Simulation summary

Task: estimate the r2SCAN+rVV10 with HSE06 band edges result for a Si monovacancy (V_Si) in As4Cd2SiSn (No. 82).
Answer: transition level above valence band (+2/0) 0.04 eV and transition level below conduction band (+2/0) 0.87 eV

Q: What does r2SCAN+rVV10 with HSE06 band edges give for interstitial Ca in Ca2MgAs2 (Cmc21) (remark: further charges may be stable)?
A: The transition level above valence band (+2/+1) is 1.71 eV and the transition level below conduction band (+2/+1) is 0.19 eV.

Task: estimate the r2SCAN with HSE06 band edges result for a substitutional Cr impurity at the Bi site (Cr_Bi) in Bi2O6Sr (No. 162).
Answer: transition level above valence band (+1/0) 1.59 eV, transition level below conduction band (+1/0) 1.18 eV, transition level above valence band (0/-1) 2.64 eV and transition level below conduction band (0/-1) 0.13 eV

Task: estimate the DD-RSH-CAM result for a substitutional Li impurity at the Cd site (Li_Cd) in CdSSe4Zn4 (No. 44) (remark: further charges may be stable).
Answer: transition level above valence band (+1/0) 0.27 eV, transition level below conduction band (+1/0) 2.63 eV, transition level above valence band (0/-1) 0.30 eV and transition level below conduction band (0/-1) 2.61 eV

Q: What does r2SCAN with HSE06 band edges give for a Ca self-interstitial (Ca_i) in Ca5Ga6O14 (No. 36) (remark: further charges may be stable)?
A: The transition level above valence band (+2/0) is 4.24 eV and the transition level below conduction band (+2/0) is 0.67 eV.

Q: What does r2SCAN with HSE06 band edges give for interstitial Mo in scheelite-type CaMoO4 (I41/a) (remark: further charges may be stable)?
A: The transition level above valence band (+1/0) is 3.69 eV and the transition level below conduction band (+1/0) is 1.19 eV.

Task: estimate the hybrid DFT (HSE06) result for the H interstitial (H_i) in NASICON-type O12P3RbSn2.
Answer: transition level above valence band (+1/-1) 4.53 eV and transition level below conduction band (+1/-1) 1.17 eV

Task: estimate the r2SCAN with HSE06 band edges result for the Ar interstitial (Ar_i) in wurtzite gallium mononitride.
Answer: transition level above valence band (+2/+1) 0.36 eV and transition level below conduction band (+2/+1) 2.84 eV

Q: What does DD-RSH-CAM give for the H interstitial (H_i) in IrO9V3 (No. 15)?
A: The transition level above valence band (+1/0) is 0.15 eV and the transition level below conduction band (+1/0) is 2.32 eV.

Q: What does hybrid DFT (HSE06) give for the complex formed by a substitutional Ti impurity at the Zr site and the F interstitial (Ti_Zr–F_i) in monoclinic zirconium oxide (remark: the host may rearrange around Ti_Zr–F_i(0); Ti_Zr–F_i can rearrange into a lower defect)?
A: The transition level above valence band (0/-1) is 1.33 eV and the transition level below conduction band (0/-1) is 3.88 eV.

Q: What does r2SCAN+rVV10 with HSE06 band edges give for a substitutional As impurity at the Se site (As_Se) in hexagonal cadmium(II) selenide?
A: The transition level above valence band (0/-1) is 0.64 eV and the transition level below conduction band (0/-1) is 0.95 eV.
Experimentally, CdSe (P63mc) has a defect level above the valence band of 750 meV (for As, acceptor).

Q: What does hybrid DFT (HSE06) give for the complex formed by a substitutional La impurity at the Hf site and a substitutional Ta impurity at the Hf site (La_Hf–Ta_Hf) in HfO2 (hafnium dioxide) (No. 29) (remark: the host may rearrange around La_Hf–Ta_Hf(+2))?
A: The transition level above valence band (+2/+1) is 0.46 eV and the transition level below conduction band (+2/+1) is 5.62 eV.